First-principles data

## SrAgIn2Sn (I4mm), neutral Sr vacancy, 25-atom cell
HSE06 results
N(E) within ~0.4 eV of E_F: 0.266 states/eV per atom

## NbVMo2B4 (Amm2), Ga substituting for B (site 1 of 3), 1 in 12
r²SCAN-L results
N(E) within ~0.4 eV of E_F: 0.446 states/eV per atom

## intermetallic In3Ag5 (#38)
LDA results
N(E) within ~0.4 eV of E_F: 0.254 states/eV per atom
ΔH_mix from the P63/mmc end members Ag and In: -62.09 meV/atom

## lanthanum zirconium silicide (LaZrSi) (#129), Hf substitutional on Zr, 1 out of 8
PBEsol results
N(E) within ~0.4 eV of E_F: 1.140 states/eV per atom

## Hf4GeC2Bi (#187)
PBEsol results
N(E) within ~0.4 eV of E_F: 0.400 states/eV per atom

## Cu6InO8Cl (#225), neutral He interstitial, 32-site supercell
PBEsol results
N(E) within ~0.4 eV of E_F: 0.461 states/eV per atom

## tantalum tungsten molybdenum nitride (Ta2W5MoN8) (#1), C substitutional on N (site 8 of 8), 1 out of 16
r²SCAN+SOC results
remark: doubtful: the cells may differ in a second way, such as a distortion that only some of them made, so their differences needn't come from the stated change
N(E) within ~0.4 eV of E_F: 0.405 states/eV per atom

## zirconium tungsten titanium carbide (Zr2WTi2C5) (#160), neutral C-site vacancy (next to 3 Ti and 3 Zr), 40-site supercell
BEEF-vdW results
N(E) within ~0.4 eV of E_F: 0.315 states/eV per atom